Computed values

| Formula | Symmetry | System | Method | Remark | Result |
|---|---|---|---|---|---|
| low quartz (SiO₂) | - | (P_Si + F_O) complex, charge +1, spin 1/2, about C1 symmetry, nucleus: O with 2 Si at 1.61 to 1.62 Å, 3.32 Å from the atom with the most spin | PBEsol on HSE06 geometries | this charge is never the stable one | ¹⁷O isotropic hyperfine coupling constant -3.01 MHz; ¹⁷O axial hyperfine parameter b with A∥ = a + 2b -1.14 MHz; CQ(¹⁷O) -5.05 MHz; Voronoi spin population of the atom 0.011 electrons |
| gaseous AlMe2(NH2) | - | name: amidodimethylaluminium | PBE0-D3(BJ)//ωB97X-D3(BJ) | not checked against measurements; more diffuse functions might bind the anion more; the ion is at best metastable | adiabatic electron affinity (AEA) -0.22 eV; negative-ion vertical detachment energy 0.33 eV |
| gas-phase reaction Ni(dmap)2 + H2O → Ni(OH)(dmap) + Hdmap | - | dmap: 1-dimethylamino-2-propoxo | ωB97M(2)//PBE0-D3(BJ) | not checked against measurements; far from the other functionals; a ground state's spin is unsure | reaction enthalpy change, ΔH_rxn (298 K) 144.3 kJ/mol |
| Y3Cu4Sn4 | Immm | r2SCAN structure, axes a < b < c | HSE06 | - | (ρ₀λ)_a, constant mean free path 24.0 ×10⁻¹⁶ Ω m²; resistivity–mean free path product for transport along b, constant-λ approximation 37.0 ×10⁻¹⁶ Ω m²; resistivity–mean free path product for transport along c, constant-λ approximation 48.5 ×10⁻¹⁶ Ω m²; ρλ (constant λ, from direction-averaged σ) 33.6 ×10⁻¹⁶ Ω m² |
| monoclinic HfO2 | P21/c | La on Hf's site next to interstitial H, net spin 2 μB at charge +2 and 1 μB at charge +1 | HSE06 | the same atoms are lower as another defect; the host also self-traps holes; from an extrapolated curve; such barriers missed their lab check, and real ones can be far lower | classical hole capture barrier at charge +1 from the configuration coordinate diagram 0.16 eV; Eb (Marcus), hole capture, q = +1 0.17 eV |
| SiF(NH₂)₂(NHSiH₃) + H₃PO₄ → SiH₃(NH₂) + SiF(NH₂)₂(OP(O)(OH)₂) in aqueous solution | - | un-ionized molecules at 1 M in pure water, without explicit solvation | PBE0-D3(BJ)/SMD//B3LYP-D4 | checked against only a few measurements | free-energy change ΔG from reactants to products at 25 °C -42.3 kJ/mol |
| a-Al₂O₃ slab with 7.2 surface OH per nm² | - | reaction O-H* + Mo(NtBu)2(NMe2)2 → O-Mo(NtBu)2(NMe2)* + HNMe2 (Mo(NtBu)2(NMe2)2 = bis(tert-butylimido)bis(dimethylamido)molybdenum) at a full inhibitor layer of (dimethylamino)trimethylsilane (bound by SiMe3(NMe2) + H* → SiC3H9* + C2H7N; 2.7 per nm²), less one molecule per cell,, in-plane cell area 1.11 nm², pressure of the gas 10 Pa | transition-state theory on r2SCAN+rVV10 | not checked against measurements; a surface atom is drawn up, over an unknown barrier; crowded by its periodic images; from a constrained structure, not a true saddle; one patch of a glass that a learned potential made; the slab has a lower form; the true top may be higher; with estimated vibrations | log10(net TOF / s⁻¹) at 150 °C, without competing reactions -2.3; log10(net TOF / s⁻¹) at 250 °C, without competing reactions -2.9; log10(net TOF / s⁻¹) at 350 °C, without competing reactions -3.4 |
| Si(001)-(2×1):Cl surface with SB steps of the rebonded type, bare only at the reaction site | - | reaction Cl* + H* → HCl(g) (recombinative desorption) at two neighbouring rebonded atoms at a step's foot (Si-Cl and Ge-H), surface cell area 4.73 nm² | transition-state theory on r2SCAN+rVV10 | this method missed its lab check on barriers; the products lie above the transition state; the saddle may be that of another motion | log₁₀ of the first-order rate constant for barrier crossing at 400 °C, in s⁻¹ -3.9; log₁₀ of the first-order rate constant for barrier crossing at 600 °C, in s⁻¹ 0.3; log₁₀ of the first-order rate constant for barrier crossing at 800 °C, in s⁻¹ 2.9; log₁₀ of the first-order rate constant for barrier crossing at 1000 °C, in s⁻¹ 4.7 |